Computed values

Crystal & Symmetry & Method & D_calc [g/cm³] & Signed distance to the hull of all other phases (positive above) [meV per atom] & Cohesion energy [eV per atom] \\
\hline
Sn3Ta4O13 & R3m & DFT (r2SCAN) & 7.18 & 2 & 6.50 \\